Calculated properties

r2SCAN-L gives a neutral Tl-on-Na antisite in Fr2NaTlCl6 (space group Fm-3m) (40-atom cell, from the pure elements) (remark: doubtful: it includes the strain energy of another functional's geometry) a formation energy of 1.92 eV.
HSE06 gives Rb2NiS2 (space group Immm) a calculated largest energy gap near the Fermi level of 2.608 eV and a calculated occupied-unoccupied gap of 2.608 eV.
PBEsol predicts that HfZr6N7 (space group C2/m) has a density of electronic states g(E) within roughly 0.4 eV on either side of the Fermi level of 0.306 states/eV per atom.
r2SCAN gives MnPt5(010) (space group Cmmm, #65) (11.7 Å film) a density of electronic states g(E) within roughly 0.2 eV on either side of the Fermi level of 0.890 states/eV per atom, an electron spin polarization in an energy window around EF of 6.32 % and a max. atomic spin moment ms of 4.011 μ_B.
HSE06 gives PtAu2Cu4 (space group I4/mmm) a density of electronic states g(E) within roughly 0.4 eV on either side of the Fermi level of 0.234 states/eV per atom.
PET-MAD-S 1.6 (machine-learned potential) gives CsI4 (space group P2_1/c, #14) a volume per atom of 48.5 Å³/atom.
PBEsol predicts that C49 zirconium disilicide(100) (3.7 Å film) has an average nearest-neighbour interatomic distance of 2.455 angstrom, a slab thickness d between the centres of the outermost atoms of 2.916 angstrom and a minimum distance between any two atoms of 2.356 angstrom.
HSE06 predicts that substitutional gallium on the aluminum site (next to 3 C) in Al6C3N2 (space group R-3m, #166) (1 in 24) has a calculated largest energy gap near the Fermi level of 0.329 eV and a calculated occupied-unoccupied gap of 0.329 eV.
r2SCAN predicts that arsenopyrite-type FeAsTe has a minimum distance between any two atoms of 2.320 angstrom.
mBEEF predicts that AuAg5In2 (space group Pbam, #55) has a density of electronic states g(E) within roughly 0.4 eV on either side of the Fermi level of 0.277 states/eV per atom.
r2SCAN+D3(BJ) gives substitutional arsenic on the tellurium site (site 2 of 5) in ordered Sb2S0.5Te2.5 (space group Pm, #6) (1 in 20) a cell parameter a of 7.348 angstrom, a unit-cell parameter b of 4.206 angstrom, a lattice parameter c of 10.40 angstrom, a mean dopant–neighbour distance over the 6 closest atoms of 3.039 angstrom and a ΔV/V (per-atom volumes) of -1.400 %.
r2SCAN predicts that HfMnIr2(110) (space group Fm-3m, #225) (4.4 Å film) has an average nearest-neighbour interatomic distance of 2.619 angstrom, a slab thickness d between the centres of the outermost atoms of 2.381 angstrom and a minimum distance between any two atoms of 2.591 angstrom.
SCAN+rVV10 predicts that ordered Cs0.2Rb0.8Br(100) (space group Immm, #71) (9.8 Å film) has an IP of 5.70 eV.
HISS predicts that an atomically thin sheet of ordered In0.875Ga0.125Se (space group R3m, #160) (1 layer) (remark: doubtful) has an IP of 6.74 eV.
HSE06 predicts that the (100) surface of Pt4Pd3Sb (space group I4/mmm) (6.0 Å film) has a work function φ of 5.13 eV.
PBEsol predicts that LuWN3 (space group C2/c, #15) (remark: doubtful) has a CBM effective mass of 1.29 m_e.